DFT results

We ran r2SCAN on Sn migration by the vacancy mechanism in NbAl3 [I4/mmm] (on Al's site, paired with a vacancy of Al) (remark: this method missed its lab check) and found that its Ea for diffusion at constant cv is 0.71 eV.

When a pair made of a phosphorus vacancy defect and a selenium-on-phosphorus substitution (Vac_P–Se_P) in indium phosphide (InP) (charge +1, spin 1/2, about C1 symmetry, nucleus: P with 4 In at 2.55 to 2.56 Å, 2.55 Å from the atom with the most spin) is calculated with DD-PBE0 on HSE06 geometries (remark: this charge is never the stable one; the isotropic part lacks core polarization), the isotropic component of the phosphorus-31 hyperfine tensor is 123 MHz and the dipolar ³¹P hyperfine coupling T (A∥ = A_iso + 2T) is 21.7 MHz.

We ran transition-state theory on rev-vdW-DF2//r²SCAN+rVV10 on the reaction N-Si(NCO)3* + NH3 → N-Si(NCO)2(NH2)* + HNCO (co-reactant's ligand exchange; following N-H* + Si(NCO)4 → N-Si(NCO)3* + HNCO; the grafted Si is bonded to one NH of the surface) on β-Si3N4(0001) terminated with 6.0 NH2 and 6.0 NH groups per nm² (cell area 1.50 nm²) (remark: r2SCAN+rVV10 missed its lab check on barriers; a higher saddle may lie on the way; the products lie above the transition state) and found that its log_10 r for barrier crossing from the gas phase (r in s⁻¹ per unoccupied site, p = 1 Torr, T = 100 °C) is -1.2, its log_10 r for barrier crossing from the gas phase (r in s⁻¹ per unoccupied site, p = 1 Torr, T = 200 °C) is -0.8, its log_10 r for barrier crossing from the gas phase (r in s⁻¹ per unoccupied site, p = 1 Torr, T = 300 °C) is -0.5, its log_10 r for barrier crossing from the gas phase (r in s⁻¹ per unoccupied site, p = 1 Torr, T = 400 °C) is -0.2, its base-10 logarithm of the forward reaction rate constant (s⁻¹) from the adsorbed complex at 100 °C is 6.0 and its base-10 logarithm of the forward reaction rate constant (s⁻¹) from the adsorbed complex at 200 °C is 7.1.

When an In atom (bonded to 6 O; 3.07 Å from the defect) at an O vacancy holding two H (charge 0; as two H on metals; the missing O was bonded to 1 In and 2 Ga; nearest metals Ga at 1.9 Å, Ga at 2.0 Å, In at 2.5 Å, In at 3.1 Å and In at 3.3 Å) in In-Ga-O in the amorphous phase (In:Ga at. ratio 2:1) is calculated with HSE06 on r²SCAN geometries (remark: such values missed their lab check, which had only other elements; a learned potential made the glass), the ¹¹⁵In quadrupolar coupling constant C_Q is -172 MHz.